{"formula": "Mg(VO)2(PO4)2", "sg": "P2_1/c", "case": "temp. 600 K", "xc": "r2SCAN+U", "upper cut-off frequency enclosing 50% of the integrated spectral thermal conductivity κ(ω) [cm⁻¹]": 78, "upper cut-off frequency enclosing 90% of the integrated spectral thermal conductivity κ(ω) [cm⁻¹]": 325}
{"formula": "BiTeSe", "sg": "C2/m", "case": "temp. 300 K", "xc": "r2SCAN+rVV10", "upper cut-off frequency enclosing 50% of the integrated spectral thermal conductivity κ(ω) [cm⁻¹]": 25, "upper cut-off frequency enclosing 90% of the integrated spectral thermal conductivity κ(ω) [cm⁻¹]": 61}
{"formula": "MgGaON", "sg": "Pca2_1", "case": "temp. 600 K", "xc": "DFT-r2SCAN", "upper cut-off frequency enclosing 50% of the integrated spectral thermal conductivity κ(ω) [cm⁻¹]": 95, "upper cut-off frequency enclosing 90% of the integrated spectral thermal conductivity κ(ω) [cm⁻¹]": 238}
{"formula": "SrP", "sg": "P-62m", "case": "temp. 300 K", "xc": "r2SCAN+rVV10", "upper cut-off frequency enclosing 50% of the integrated spectral thermal conductivity κ(ω) [cm⁻¹]": 57, "upper cut-off frequency enclosing 90% of the integrated spectral thermal conductivity κ(ω) [cm⁻¹]": 131}
{"formula": "ZnP3", "sg": "Pmmn", "case": "temp. 600 K", "xc": "DFT-r2SCAN", "upper cut-off frequency enclosing 50% of the integrated spectral thermal conductivity κ(ω) [cm⁻¹]": 64, "upper cut-off frequency enclosing 90% of the integrated spectral thermal conductivity κ(ω) [cm⁻¹]": 153}
{"formula": "Nb2O3", "sg": "R-3", "case": "temp. 300 K", "xc": "DFT-r2SCAN", "upper cut-off frequency enclosing 50% of the integrated spectral thermal conductivity κ(ω) [cm⁻¹]": 62, "upper cut-off frequency enclosing 90% of the integrated spectral thermal conductivity κ(ω) [cm⁻¹]": 130}
{"formula": "fergusonite GdTaO4", "sg": "C2/c", "case": "temp. 300 K", "xc": "DFT-r2SCAN", "upper cut-off frequency enclosing 50% of the integrated spectral thermal conductivity κ(ω) [cm⁻¹]": 64, "upper cut-off frequency enclosing 90% of the integrated spectral thermal conductivity κ(ω) [cm⁻¹]": 282}
{"formula": "B4TeO8", "sg": "C2/c", "case": "temp. 300 K", "xc": "DFT-r2SCAN", "upper cut-off frequency enclosing 50% of the integrated spectral thermal conductivity κ(ω) [cm⁻¹]": 90, "upper cut-off frequency enclosing 90% of the integrated spectral thermal conductivity κ(ω) [cm⁻¹]": 354}
{"formula": "Tb2O3", "sg": "Ia-3", "case": "at 300 K", "xc": "DFT-r2SCAN", "upper cut-off frequency enclosing 50% of the integrated spectral thermal conductivity κ(ω) [cm⁻¹]": 47, "upper cut-off frequency enclosing 90% of the integrated spectral thermal conductivity κ(ω) [cm⁻¹]": 112}
{"formula": "Gd7CoI12", "sg": "P1", "case": "at 300 K", "xc": "r2SCAN+rVV10", "upper cut-off frequency enclosing 50% of the integrated spectral thermal conductivity κ(ω) [cm⁻¹]": 21, "upper cut-off frequency enclosing 90% of the integrated spectral thermal conductivity κ(ω) [cm⁻¹]": 48}
{"formula": "NiMnS4", "sg": "C2/m", "case": "at 600 K", "xc": "r2SCAN+rVV10", "upper cut-off frequency enclosing 50% of the integrated spectral thermal conductivity κ(ω) [cm⁻¹]": 93, "upper cut-off frequency enclosing 90% of the integrated spectral thermal conductivity κ(ω) [cm⁻¹]": 157}
{"formula": "Al2Sn(BO3)2F2", "sg": "I4_1/amd", "case": "temp. 600 K", "xc": "DFT-r2SCAN", "upper cut-off frequency enclosing 50% of the integrated spectral thermal conductivity κ(ω) [cm⁻¹]": 64, "upper cut-off frequency enclosing 90% of the integrated spectral thermal conductivity κ(ω) [cm⁻¹]": 246}
{"formula": "Ba4Ga4SnSe12", "sg": "P-42_1c", "case": "temp. 600 K", "xc": "r2SCAN+rVV10", "upper cut-off frequency enclosing 50% of the integrated spectral thermal conductivity κ(ω) [cm⁻¹]": 25, "upper cut-off frequency enclosing 90% of the integrated spectral thermal conductivity κ(ω) [cm⁻¹]": 68}
{"formula": "CaAg2ZnF8", "sg": "P-1", "case": "at 300 K", "xc": "DFT-r2SCAN", "upper cut-off frequency enclosing 50% of the integrated spectral thermal conductivity κ(ω) [cm⁻¹]": 84, "upper cut-off frequency enclosing 90% of the integrated spectral thermal conductivity κ(ω) [cm⁻¹]": 308}
{"formula": "Rb2ZnGeSe4", "sg": "I-42m", "case": "temp. 600 K", "xc": "r2SCAN+rVV10", "upper cut-off frequency enclosing 50% of the integrated spectral thermal conductivity κ(ω) [cm⁻¹]": 42, "upper cut-off frequency enclosing 90% of the integrated spectral thermal conductivity κ(ω) [cm⁻¹]": 122}
{"formula": "InGa4Sb5", "sg": "R3m", "case": "temp. 300 K", "xc": "r2SCAN+rVV10", "upper cut-off frequency enclosing 50% of the integrated spectral thermal conductivity κ(ω) [cm⁻¹]": 39, "upper cut-off frequency enclosing 90% of the integrated spectral thermal conductivity κ(ω) [cm⁻¹]": 89}
{"formula": "AuCrSe4", "sg": "P2/m", "case": "temp. 600 K", "xc": "DFT-r2SCAN", "upper cut-off frequency enclosing 50% of the integrated spectral thermal conductivity κ(ω) [cm⁻¹]": 52, "upper cut-off frequency enclosing 90% of the integrated spectral thermal conductivity κ(ω) [cm⁻¹]": 97}
{"formula": "MnSn4Te5", "sg": "I4", "case": "temp. 300 K", "xc": "r2SCAN+rVV10", "upper cut-off frequency enclosing 50% of the integrated spectral thermal conductivity κ(ω) [cm⁻¹]": 39, "upper cut-off frequency enclosing 90% of the integrated spectral thermal conductivity κ(ω) [cm⁻¹]": 94}
{"formula": "hexagonal CsNiF3", "case": "temp. 300 K", "xc": "r2SCAN+U", "upper cut-off frequency enclosing 50% of the integrated spectral thermal conductivity κ(ω) [cm⁻¹]": 143, "upper cut-off frequency enclosing 90% of the integrated spectral thermal conductivity κ(ω) [cm⁻¹]": 251}
{"formula": "CaSi2B2O8", "sg": "Pnma", "case": "at 600 K", "xc": "DFT-r2SCAN", "upper cut-off frequency enclosing 50% of the integrated spectral thermal conductivity κ(ω) [cm⁻¹]": 80, "upper cut-off frequency enclosing 90% of the integrated spectral thermal conductivity κ(ω) [cm⁻¹]": 383}
{"formula": "CuAlSiSe4", "sg": "I-4", "case": "temp. 300 K", "xc": "DFT-r2SCAN", "upper cut-off frequency enclosing 50% of the integrated spectral thermal conductivity κ(ω) [cm⁻¹]": 35, "upper cut-off frequency enclosing 90% of the integrated spectral thermal conductivity κ(ω) [cm⁻¹]": 61}
{"formula": "Ba3Al(BO3)3", "sg": "R-3", "case": "temp. 600 K", "xc": "DFT-r2SCAN", "upper cut-off frequency enclosing 50% of the integrated spectral thermal conductivity κ(ω) [cm⁻¹]": 54, "upper cut-off frequency enclosing 90% of the integrated spectral thermal conductivity κ(ω) [cm⁻¹]": 178}
{"formula": "SrLaMo2O8", "sg": "I-4", "case": "temp. 300 K", "xc": "r2SCAN+U", "upper cut-off frequency enclosing 50% of the integrated spectral thermal conductivity κ(ω) [cm⁻¹]": 52, "upper cut-off frequency enclosing 90% of the integrated spectral thermal conductivity κ(ω) [cm⁻¹]": 159}
{"formula": "BeGeAsP", "sg": "I2_12_12_1", "case": "temp. 300 K", "xc": "DFT-r2SCAN", "upper cut-off frequency enclosing 50% of the integrated spectral thermal conductivity κ(ω) [cm⁻¹]": 67, "upper cut-off frequency enclosing 90% of the integrated spectral thermal conductivity κ(ω) [cm⁻¹]": 107}
{"formula": "In2CrTiF8", "sg": "P-1", "case": "temp. 300 K", "xc": "r2SCAN+U+rVV10", "upper cut-off frequency enclosing 50% of the integrated spectral thermal conductivity κ(ω) [cm⁻¹]": 160, "upper cut-off frequency enclosing 90% of the integrated spectral thermal conductivity κ(ω) [cm⁻¹]": 397}
{"formula": "NiP2O7", "sg": "P2_1", "case": "temp. 300 K", "xc": "r2SCAN+U", "upper cut-off frequency enclosing 50% of the integrated spectral thermal conductivity κ(ω) [cm⁻¹]": 83, "upper cut-off frequency enclosing 90% of the integrated spectral thermal conductivity κ(ω) [cm⁻¹]": 282}
{"formula": "V4Co5Sb5", "sg": "I-4", "case": "temp. 600 K", "xc": "DFT-r2SCAN", "upper cut-off frequency enclosing 50% of the integrated spectral thermal conductivity κ(ω) [cm⁻¹]": 59, "upper cut-off frequency enclosing 90% of the integrated spectral thermal conductivity κ(ω) [cm⁻¹]": 112}
{"formula": "BaLaAlO4", "sg": "P2_12_12_1", "case": "temp. 300 K", "xc": "DFT-r2SCAN", "upper cut-off frequency enclosing 50% of the integrated spectral thermal conductivity κ(ω) [cm⁻¹]": 51, "upper cut-off frequency enclosing 90% of the integrated spectral thermal conductivity κ(ω) [cm⁻¹]": 193}
{"formula": "ZrPtGe", "sg": "F-43m", "case": "temp. 600 K", "xc": "DFT-r2SCAN", "upper cut-off frequency enclosing 50% of the integrated spectral thermal conductivity κ(ω) [cm⁻¹]": 62, "upper cut-off frequency enclosing 90% of the integrated spectral thermal conductivity κ(ω) [cm⁻¹]": 134}
{"formula": "omega-Ti", "case": "temp. 600 K", "xc": "DFT-r2SCAN", "upper cut-off frequency enclosing 50% of the integrated spectral thermal conductivity κ(ω) [cm⁻¹]": 170, "upper cut-off frequency enclosing 90% of the integrated spectral thermal conductivity κ(ω) [cm⁻¹]": 234}
{"formula": "MgMnAsO6", "sg": "P-31c", "case": "temp. 300 K", "xc": "r2SCAN+U", "upper cut-off frequency enclosing 50% of the integrated spectral thermal conductivity κ(ω) [cm⁻¹]": 100, "upper cut-off frequency enclosing 90% of the integrated spectral thermal conductivity κ(ω) [cm⁻¹]": 197}
{"formula": "Li6TeO6", "sg": "R-3", "case": "temp. 300 K", "xc": "DFT-r2SCAN", "upper cut-off frequency enclosing 50% of the integrated spectral thermal conductivity κ(ω) [cm⁻¹]": 64, "upper cut-off frequency enclosing 90% of the integrated spectral thermal conductivity κ(ω) [cm⁻¹]": 235}